Calculated properties

interstitial C impurity at the asymmetric Σ75 grain boundary (3 -4 0)/(2 -11 10) of bcc Mo, misorientation angle 52.2°, number 72 of 140 candidate sites, most stable first, ranked by a machine-learned force field, solute areal density 0.67 nm⁻² by r2SCAN + Landauer transport (remark: this method missed its lab check on pure metals' clean boundaries) -> additional specific resistance due to the solute 0.009 fΩ m², area-specific resistance 0.954 fΩ m², electron reflection coefficient R (mean), (3 -4 0) side incidence 53.3 %, electron reflection coefficient R (mean), (2 -11 10) side incidence 52.5 %, Landauer conductance divided by cross-sectional area 0.5546 ×10¹⁵ S/m²
B at the symmetric tilt GB in hcp Ru with boundary plane (11-24) and tilt axis [1-100], at interstitial sites, 1.55 atoms nm⁻² of solute by PBEsol + Landauer transport (remark: the same calculation in r2SCAN missed its lab check on pure metals' clean boundaries; may not be converged) -> additional specific resistance due to the solute -0.043 fΩ m², area-specific resistance 0.699 fΩ m², mean electron reflectivity 55.0 %, Landauer conductance divided by cross-sectional area 0.7878 ×10¹⁵ S/m²
Ta at the Σ9 (221)[1-10] symmetric tilt grain boundary in fcc Cu, occupying Cu lattice sites, 2.61 solutes per nm² by PBEsol + Landauer transport (remark: the same calculation in r2SCAN missed its lab check on pure metals' clean boundaries; may not be converged) -> additional specific resistance due to the solute 0.533 fΩ m², area-specific resistance 0.780 fΩ m², mean electron reflectivity 47.1 %, Landauer conductance divided by cross-sectional area 0.6039 ×10¹⁵ S/m²
P substituting for Al at the Σ3 (111)[1-10] symmetric tilt grain boundary in CsCl-type NiAl, solute coverage 7.04 atoms/nm² by LAK + Landauer transport (remark: the same calculation in r2SCAN missed its lab check on pure metals' clean boundaries; may not be converged) -> additional specific resistance due to the solute 0.799 fΩ m², area-specific resistance 1.52 fΩ m², mean electron reflectivity 62.1 %, Landauer conductance divided by cross-sectional area 0.4092 ×10¹⁵ S/m²